Computed values

At the r²SCAN level, rhombohedral VNb2TaC4 in R3m (remark: doubtful: it includes the strain energy of another functional's geometry) shows a formation energy of -0.65 eV per atom.
At the optB88-vdW level, cubic KHgCl3 in Pm-3m shows a formation energy of -1.45 eV per atom. Experiment gives KHgCl3 (phase not stated) a formation enthalpy of -1.391 eV/atom.
At the CHGNet 0.3.0+D3(BJ) (machine-learned potential) level, SnCdO2 in P4mm (at 6 GPa) shows a cell volume per atom of 13.9 Å³/atom.
According to SevenNet-l3i5 (machine-learned potential), trigonal CaCdZnO3 in P3m1 ((0001) plane strained biaxially by -3%) has a cell volume per atom of 15.3 Å³/atom.
At the MACE-MPA-0+D3(BJ) (machine-learned potential) level, rhombohedral CsCdAs3O6 in R3 (remark: without LO-TO splitting) shows a highest Γ-point phonon frequency of 784 cm-1.
At the LDA level, trigonal Cs2BaZrS4 in P-3m1 shows a density of states within about 0.2 eV of the Fermi energy of 0.893 states/eV per atom.
At the MACE-MPA-0 (machine-learned potential) level, rhombohedral Cd2GeSiO6 in R3 shows a Hill-averaged shear modulus G_H of 54.58 GPa, a Young's modulus (Voigt–Reuss–Hill average) of 146.2 GPa, a C11 of 304.6 GPa, a C12 of 131.1 GPa, a C13 of 73.32 GPa and a C33 of 231.7 GPa.
At the PBEsol level, orthorhombic CaPbHf2O6 in Pmm2 shows a mass per unit volume of 8.321 g/cm3, a mean nearest-neighbour distance of 2.113 angstrom, a lattice constant a of 4.069 angstrom, a b lattice parameter of 8.165 angstrom, a lattice constant c of 4.206 angstrom and a mean Ca-site bond distance (CN = 12) of 2.876 angstrom.
According to PBE, a sheet of PbI2 has an EA of 3.95 eV.
According to PBEsol, scheelite-type silver pertechnetate in I41/a (uniaxial strain ∥ [001]: +1%) has a calculated VBM–CBM gap of 1.45 eV.
According to PBEsol, monoclinic GeSi2 in Cm (uniaxial strain ∥ [010]: +1%) has a d_max from Ge to its first coordination shell of 2.427 angstrom and an average strain perpendicular to the loading direction of -0.213 %.
According to PBE0@PBE, trigonal InGa3Se3S in P3m1 ((0001) plane strained biaxially by +0.75%) has a calculated smallest direct gap of 1.875 eV.